Computed values

Formula; Space group; Functional; Result
copper(II) hexafluoroarsenate; P1̄; r²SCAN+rVV10; "layer thickness between outermost nuclei 6.89 Å; layer spacing in the crystal 7.97 Å; shortest contact between layers 2.86 Å"
NiCo₃Te₈; R3̄m; r²SCAN+rVV10; "layer thickness between outermost nuclei 2.93 Å; layer strain when freed -2.5 %; layer spacing in the crystal 5.94 Å; shortest contact between layers 3.86 Å"